| Crystal | Space group | System | Functional | Remark | Result |
|---|---|---|---|---|---|
| MgSc2Zn | No. 225 | (110) face, film thickness 4.8 Å | DFT (r2SCAN) | - | nearest-neighbor distance averaged over all atoms 2.822 Å; film thickness (nucleus to nucleus) 3.515 Å; minimum interatomic distance 2.717 Å |
| Fe2MnNi2Pd | - | (110) thin film, film thickness ~7 Å, plane indexed on the ordered lattice, Pt replacing the outermost Mn atoms | DFT (PBEsol) | - | nearest-neighbor distance averaged over all atoms 2.430 Å; geometric thickness (center to center of the outermost atoms) 5.795 Å; nearest-neighbour separation between a substitutional atom and the host film 2.564 Å |
| Mg8Pt2Bi3 | Cmmm | (100) surface, 13.4 Å film | DFT (PBEsol) | - | nearest-neighbor distance averaged over all atoms 2.738 Å; film thickness (nucleus to nucleus) 12.70 Å; minimum interatomic distance 2.598 Å |
| PPdRu | No. 216 | (110) face, film thickness 7.8 Å | DFT (r2SCAN) | - | nearest-neighbor distance averaged over all atoms 2.348 Å; film thickness (nucleus to nucleus) 6.007 Å; minimum interatomic distance 2.299 Å |
| SrAuAs | P-6m2 | (11-20) surface, 11.0 Å film | DFT (r2SCAN) | - | nearest-neighbor distance averaged over all atoms 2.741 Å; film thickness (nucleus to nucleus) 9.217 Å; minimum interatomic distance 2.485 Å |
| ScMnGe | P4/nmm | (100) surface, 9.5 Å film | DFT (PBEsol) | - | nearest-neighbor distance averaged over all atoms 2.542 Å; film thickness (nucleus to nucleus) 7.611 Å; minimum interatomic distance 2.425 Å |
| HfIr2Sc | - | (100) thin film, around 9 Å thick, {110} surface in the parent cubic setting, substitutional Rh on the outermost Ir sites | DFT (PBEsol) | - | nearest-neighbor distance averaged over all atoms 2.718 Å; geometric thickness (center to center of the outermost atoms) 6.959 Å; nearest-neighbour separation between a substitutional atom and the host film 2.629 Å |
| MoN4WZn2 | No. 187 | (11-20) face, film thickness 4.3 Å | DFT (r2SCAN) | - | nearest-neighbor distance averaged over all atoms 1.858 Å; film thickness (nucleus to nucleus) 3.397 Å; minimum interatomic distance 1.837 Å |
| Rh6Ti5V | No. 71 | (001) face, film thickness 12.1 Å | DFT (r2SCAN) | - | nearest-neighbor distance averaged over all atoms 2.570 Å; film thickness (nucleus to nucleus) 10.53 Å; minimum interatomic distance 2.476 Å |
| Ag5Sn | No. 65 | (010) face, film thickness 12.1 Å | DFT (r2SCAN) | - | nearest-neighbor distance averaged over all atoms 2.898 Å; film thickness (nucleus to nucleus) 10.05 Å; minimum interatomic distance 2.874 Å |
| CaRuSn | - | (100) thin film, film thickness ~9 Å, plane indexed on the ordered lattice, Cd replacing the outermost Ca atoms | DFT (PBEsol) | doubtful: the cells may differ in a second way, such as a distortion that only some of them made, so their differences needn't come from the stated change | nearest-neighbor distance averaged over all atoms 2.675 Å; geometric thickness (center to center of the outermost atoms) 6.581 Å |
| GdKNaO5Ta | No. 129 | (100) face, film thickness 5.6 Å | DFT (PBEsol) | - | nearest-neighbor distance averaged over all atoms 2.079 Å; film thickness (nucleus to nucleus) 4.555 Å; minimum interatomic distance 1.838 Å |
| CGa2V6 | No. 139 | (101) face, film thickness 4.4 Å | DFT (r2SCAN) | - | nearest-neighbor distance averaged over all atoms 2.159 Å; film thickness (nucleus to nucleus) 3.039 Å; minimum interatomic distance 1.909 Å |
| PdPt2Zn3Zr3 | No. 189 | (10-10) face, film thickness 6.2 Å | DFT (r2SCAN) | - | nearest-neighbor distance averaged over all atoms 2.636 Å; film thickness (nucleus to nucleus) 4.552 Å; minimum interatomic distance 2.552 Å |
| Ge2NbSc2Ti | No. 115 | (001) face, film thickness 22.0 Å | DFT (r2SCAN) | - | nearest-neighbor distance averaged over all atoms 2.782 Å; film thickness (nucleus to nucleus) 19.58 Å; minimum interatomic distance 2.760 Å |
| Mo3Nb2 | No. 123 | (110) face, film thickness 6.7 Å | DFT (r2SCAN) | - | nearest-neighbor distance averaged over all atoms 2.709 Å; film thickness (nucleus to nucleus) 4.496 Å; minimum interatomic distance 2.616 Å |
| Ni6Pd | No. 166 | (11-20) face, film thickness 5.0 Å | DFT (PBEsol) | - | nearest-neighbor distance averaged over all atoms 2.380 Å; film thickness (nucleus to nucleus) 4.226 Å; minimum interatomic distance 2.344 Å |
| La2Ni | No. 12 | (110) face, film thickness 3.5 Å | DFT (PBEsol) | - | nearest-neighbor distance averaged over all atoms 2.554 Å; film thickness (nucleus to nucleus) 3.337 Å; minimum interatomic distance 2.504 Å |
| Ag3Pt2 | No. 139 | (101) face, film thickness 5.5 Å | DFT (r2SCAN) | - | nearest-neighbor distance averaged over all atoms 2.687 Å; film thickness (nucleus to nucleus) 4.666 Å; minimum interatomic distance 2.550 Å |
| Ni4S | No. 114 | (001) face, film thickness 10.0 Å | DFT (r2SCAN) | - | nearest-neighbor distance averaged over all atoms 2.152 Å; film thickness (nucleus to nucleus) 8.776 Å; minimum interatomic distance 2.115 Å |
| YbNiGa | Pnma | (001) surface, 7.3 Å film | DFT (r2SCAN) | - | nearest-neighbor distance averaged over all atoms 2.540 Å; film thickness (nucleus to nucleus) 6.395 Å; minimum interatomic distance 2.370 Å |
| Al3GaN3Sb | No. 156 | freestanding sheet, 1-layer | r²SCAN+rVV10 | - | nearest-neighbor distance averaged over all atoms 2.007 Å; geometric thickness (center to center of the outermost atoms) 10.31 Å; cell parameter a 3.102 Å |
| AgIn2AsSe2 | I-4m2 | (100) surface, 8.5 Å film | DFT (r2SCAN) | - | nearest-neighbor distance averaged over all atoms 2.585 Å; film thickness (nucleus to nucleus) 7.267 Å; minimum interatomic distance 2.500 Å |
| CaNi2P4 | No. 70 | (100) face, film thickness 5.1 Å | DFT (r2SCAN) | - | nearest-neighbor distance averaged over all atoms 2.252 Å; film thickness (nucleus to nucleus) 4.407 Å; minimum interatomic distance 2.113 Å |